Computed values

According to hybrid DFT (HSE06), Mn$_4$Fe$_2$Pb$_3$Ge$_3$ (No. 47) (m/n superlattice, m = 1, n = 1) (remark: doubtful: it includes the strain energy of another functional's geometry) has a formation energy of 0.3 eV per atom.